DFT results

r2SCAN+rVV10 predicts that the manganese vanadium telluride MnV2Te6 [C2/m, #12] has a V quadrupolar coupling magnitude of 3.69 MHz and a highest zero-field quadrupole resonance frequency of the V nuclei of 0.758 MHz.
DFT-r2SCAN gives ScCuSi [P63mc] a shortest Cu–Si bond length of 2.42 Å and a shortest Sc–Cu bond length of 2.67 Å.
r2SCAN+U gives the actinium magnesium plutonium oxide AcMgPuO6 [P312, #149] an energy separation between the spin-up and spin-down valence band maxima of 0.00 eV and a spin splitting between the conduction band edges of 0.23 eV.
DFT-r2SCAN gives intermetallic Hf4NiGa [I422, #97] an unscreened Drude plasma energy of 3.16 eV, a smallest eigenvalue of the unscreened plasma frequency tensor of 2.35 eV, a lowest-energy plasmon of 17.24 eV, a plasmonic figure of merit −ε′/ε″ at 633 nm of 0.53, a solar absorptivity of the opaque material of 37 % and a T_vis of a 10 nm film of 32 %.
DFT-r2SCAN gives intermetallic Sr2YPt4Sn3 [P-4m2, #115] a 5p-projected electron count per Sn site in the occupied bands of 3.0 and a centroid of the occupied Sn 5p PDOS (EF = 0) of -3.17 eV.
r2SCAN + SOC predicts that the barium aluminum zirconium oxide Ba3Al2ZrO8 [P-3m1, #164] has a r2SCAN Eg w/ SOC of 4.22 eV.
DFT-r2SCAN predicts that YSc3(BO3)4 [R32, #155] has a density-of-states mass of conduction electrons of 13 m₀, an effective DOS Nc (T = 300 K) of 1.2e+21 per cm³, an energy distance from the lowest conduction band to the next of 0.03 eV, a hole mass of 4.0 m₀, a DOS effective mass m*_DOS (holes) of 3.4 m₀ and an effective density of states for holes at room temperature of 1.5e+20 per cm³.
r2SCAN shifted to the HSE06 gap predicts that K2VO2F3 [Pnma, #62] has a threshold energy for direct absorption of 1 per micrometer of 5.10 eV, a calculated excess of the optical onset over the energy gap of 0.30 eV, a threshold energy for direct absorption of 10 per micrometer of 5.14 eV, a coefficient of direct absorption for 589 nm light of 0.00 per μm and an ideal solar cell efficiency for a 0.5 μm thick absorber with direct absorption only of 0.0 %.
r2SCAN+rVV10 predicts that the barium iridium gold antimonide BaIrAuSb2 [P4/nmm, #129] has a real part ε1 of the complex permittivity for 633 nm light of 0.04 and an Im(ε) at 633 nm of 12.
DFT-r2SCAN predicts that SrCu4Si [Cmmm] has a shortest Cu–Si bond length of 2.42 Å, a Cu–Cu nearest-neighbor distance of 2.56 Å and a shortest Sr–Cu bond length of 3.00 Å.
DFT-r2SCAN gives intermetallic La2RhAu2 [C2/m, #12] a mean atomic volume of 24.9 Å3/atom.
DFT-r2SCAN gives the lanthanum magnesium manganese hydride LaMg2MnH8 [P-3m1, #164] a 5d-projected electron count per La site in the occupied bands of 1.9, a centre of gravity of the occupied La 5d states with respect to the top of the valence band of -3.87 eV, a 4f-projected electron count per La site in the occupied bands of 0.2, a centre of gravity of the occupied La 4f states with respect to the top of the valence band of -2.29 eV, a 3d-projected electron count per Mn site in the occupied bands of 6.4 and a centre of gravity of the occupied Mn 3d states with respect to the top of the valence band of -1.04 eV.
r2SCAN+rVV10 predicts that C16H10CdN4O4S2 [P-1, #2] has a calculated minimum vertical gap between the valence and conduction bands of 2.99 eV.
DFT-r2SCAN gives intermetallic PtAu4Zn5 [P4/mmm, #123] a position of the reflectivity dip of 430 nm and a reflectance at the dip of 56 %.
DFT-r2SCAN predicts that intermetallic CaYAu2In4 [Amm2, #38] has a Ca 3d contribution to N(EF) in states per eV per Ca atom of 0.22, an Y 4d contribution to N(EF) in states per eV per Y atom of 0.60, an Au 5d contribution to N(EF) in states per eV per Au atom of 0.047, an In 5s contribution to N(EF) in states per eV per In atom of 0.033 and an In 5p contribution to N(EF) in states per eV per In atom of 0.18.
r2SCAN+U predicts that Fe10O11F9 [Pm, #6] has an energy separation between the spin-up and spin-down valence band maxima of 0.05 eV and a spin splitting between the conduction band edges of 1.37 eV.
DFT-r2SCAN gives intermetallic Mo2Pd3Pt [Pmm2, #25] (remark: metallic, and in good metals electrons carry most of the heat) a ratio of bulk modulus to shear modulus of 2.22, a longitudinal elastic wave velocity (vl) of 5.56 km/s, a transverse acoustic velocity of 2.95 km/s, a Debye velocity of 3.30 km/s, a Debye temperature of 400 K and a theoretical minimum κL of 1.1 W/(m·K).
DFT-r2SCAN gives SrLaON [Pmma, #51] a La quadrupolar coupling magnitude of 57.5 MHz, a highest zero-field quadrupole resonance frequency of the La nuclei of 11.8 MHz, an EFG tensor eigenvalue Vzz for O of -0.53 ×10²¹ V/m², a ηQ(O) of 0.74, an O quadrupolar coupling magnitude of 0.329 MHz and a highest zero-field quadrupole resonance frequency of the O nuclei of 0.091 MHz.
DFT-r2SCAN predicts that the uranium chromium phosphide U2Cr30P19 [P-6, #174] has an electronic DOS at the Fermi energy of 0.55 per eV per atom.
r2SCAN+rVV10 gives Rb2Na2SeS [P4mm, #99] a pressure coefficient of the band gap dE_g/dP of 147 meV/GPa, a calculated volume deformation potential of the band gap aV of -3.59 eV, a calculated aV (lowest direct gap) of -3.82 eV and a bulk modulus under hydrostatic loading of 24.4 GPa.
DFT-r2SCAN gives intermetallic Y3Ir2Ag [P4/mmm, #123] an ε″ (interband, 0.5 eV) of 66, an ε″ (interband, 0.75 eV) of 37, an ε″ (interband, 1 eV) of 29, an ε″ (interband, 1.25 eV) of 22, an ε″ (interband, 1.5 eV) of 17 and an ε″ (interband, 2 eV) of 9.9.
DFT-HSE06 gives Cs2CeGe3O9 [P63/m] a calculated minimum vertical gap between the valence and conduction bands of 4.31 eV and a calculated electronic band gap Eg with SOC included of 4.23 eV.
DFT-r2SCAN gives intermetallic BaPd3Ag9 [C2/m, #12] a 5p-projected electron count per Ba site in the occupied bands of 6.0, a centroid of the occupied Ba 5p PDOS (EF = 0) of -13.70 eV, a 4d-projected electron count per Pd site in the occupied bands of 9.6, a centroid of the occupied Pd 4d PDOS (EF = 0) of -2.35 eV, a 4d-projected electron count per Ag site in the occupied bands of 9.9 and a centroid of the occupied Ag 4d PDOS (EF = 0) of -4.66 eV.
DFT-r2SCAN predicts that the scandium platinum boride Sc2PtB6 [Pbam, #55] has a ⟨q_Bader⟩(Sc) of 1.63 e, a ⟨q_Bader⟩(Pt) of -0.53 e and a ⟨q_Bader⟩(B) of -0.46 e.
r2SCAN+rVV10 shifted to the HSE06 gap predicts that the scandium telluride Sc2Te3 [C2/m, #12] has an index of refraction at 589 nm for light polarized perpendicular to the ab-plane of 4.16, a n (E ∥ a, λ = 589 nm) of 4.50 and a real part of the refractive index for E ∥ b at 589 nm of 4.56.
r2SCAN shifted to the HSE06 gap gives CsYTe3O8 [R-3, #148] a threshold energy for direct absorption of 1 per micrometer of 4.73 eV, a calculated excess of the optical onset over the energy gap of 0.06 eV, a threshold energy for direct absorption of 10 per micrometer of 4.86 eV, a coefficient of direct absorption for 589 nm light of 0.00 per μm and an ideal solar cell efficiency for a 0.5 μm thick absorber with direct absorption only of 0.0 %.
r2SCAN+rVV10 gives Ca5Sb2Te2 [Cmce, #64] a ratio of bulk modulus to shear modulus of 1.62, a longitudinal elastic wave velocity (vl) of 4.17 km/s, a transverse acoustic velocity of 2.43 km/s, a Debye velocity of 2.69 km/s, a Debye temperature of 255 K and a theoretical minimum κL of 0.51 W/(m·K).
DFT-r2SCAN predicts that intermetallic ScMgAuZn [F-43m, #216] has an electronic DOS at the Fermi energy of 0.52 per eV per atom.
r2SCAN+rVV10 predicts that C14H15AlBCl4NO2 [P-1, #2] has a ΔHf of -0.44 eV per atom.
DFT-r2SCAN gives FeB-type NdPt a resistivity × MFP, worst axis of 26.3 ×10⁻¹⁶ Ω m².
DFT-r2SCAN predicts that LiEu(SO4)2 [P-4n2, #118] has a 5d-projected electron count per Eu site in the occupied bands of 1.1, a centre of gravity of the occupied Eu 5d states with respect to the top of the valence band of -3.96 eV, a 4f-projected electron count per Eu site in the occupied bands of 6.3, a centre of gravity of the occupied Eu 4f states with respect to the top of the valence band of -0.64 eV, a 3p-projected electron count per S site in the occupied bands of 1.2 and a centre of gravity of the occupied S 3p states with respect to the top of the valence band of -6.03 eV.
DFT-r2SCAN gives BaCuP2O7 [P-1, #2] a C11 of 224 GPa, a C12 of 34.5 GPa, a C13 of 51.2 GPa, a C22 of 70.9 GPa, a C23 of 27.7 GPa and a C33 of 144 GPa.